First-principles data

## Sr3Pt4Al4 (Cmcm)
r2SCAN meta-GGA results
plasma energy: 2.92 eV
root mean square (RMS) electron velocity on the Fermi surface: 3.90 ×10⁵ m/s
resistivity–mean free path product (ρλ): 24.7 ×10⁻¹⁶ Ω m²
minimum plasma energy ħω_p: 2.59 eV
ω_p,max: 3.11 eV
ρλ product along the best axis: 22.4 ×10⁻¹⁶ Ω m²

## Mg3Pd5 (Cmmm)
r2SCAN meta-GGA results
Pd 4d partial density of states at the Fermi level per eV per Pd atom: 0.18

## Sr3In2 (C2/c)
r2SCAN meta-GGA results
stiffness coefficient c44: 14.0 GPa
stiffness coefficient c55: 21.9 GPa
stiffness coefficient c66: 14.4 GPa
stiffness coefficient c15: -13.1 GPa
stiffness coefficient c25: 8.9 GPa
stiffness coefficient c35: -1.7 GPa

## ZnInRhO4 (Imma)
r2SCAN shifted to the HSE06 gap results
index of refraction for a-polarized light (589 nm): 2.28
refractive index for 589 nm light polarised parallel to the b-axis: 2.25
RI at 589 nm (along c): 2.21